{"formula": "ordered Sn0.5Ge2.5Pb", "sg": "No. 25", "case": "-0.75% uniaxial strain along [001]", "xc": "HSE06 hybrid DFT", "theoretical band gap [eV]": 0.00}